DFT results

| Compound | Case | Method | Remark | d_min(C_molecule–Ta_surface) [Å] | net Bader charge of the adsorbed molecule [e] |
|---|---|---|---|---|---|
| amorphous Ta2O5 with 4.7 OH per nm² | dimethylbis(methylcyclopentadienyl)hafnium adsorbed, 1.27 nm² cell | r2SCAN+rVV10 | one patch of a glass that a learned potential made; the slab has a lower form | 2.66 | 0.14 |